DFT results

At the r²SCAN level, Mn_Cu in Al2Cu (No. 140) (θ-phase supercell with 96 lattice sites) shows a shortest Mn-Cu distance of 2.42 Å, a displacement of Mn off the lattice site of 0.00 Å, a coordination number of Mn of 10, a relaxation volume of 2.9 Å³, a lowest principal value of the elastic dipole tensor of 1.9 eV and a middle principal value of the elastic dipole tensor of 1.9 eV.

According to HSE06//r²SCAN+rVV10, the reaction HF(g) → HF(surface, split or whole) on tetragonal SrTiO3(001) with TiO2 termination, initially bare, after uptake of 7.4 HF/nm² (surface unit cell of 1.21 nm²) (remark: not checked against measurements; a rebuilt layer, which a real surface needn't reach) has a mean reaction energy (from zero up to this coverage) of -1.64 eV and a mean reaction energy (from 5.0 per nm² up to this coverage) of -1.33 eV.

According to r²SCAN on HSE06 geometries, a nearest-neighbor F_O–N_O pair in rutile GeO2 (No. 136) (charge +1, spin 1/2, about C2v symmetry, nucleus: N with 3 Ge at 1.89 to 1.97 Å, part of the defect and with the most spin) (remark: in a test radical the isotropic part was over 25% off the all-electron value) has an isotropic ¹⁴N hyperfine coupling a of 62.3 MHz and an axial ¹⁴N hyperfine coupling b (A∥ = a + 2b) of 42.2 MHz.

According to r²SCAN on r²SCAN+rVV10 geometries, one He atom in amorphous TiSi2O6 network (lowest-energy interstitial site of one cell, centre 3.2 Å from the nearest pristine host atom, shortest contact with the host He···O 3.20 Å) (remark: not checked against measurements; a learned potential made the glass) has a solution energy (from the free gas, negative if bound) of -0.01 eV.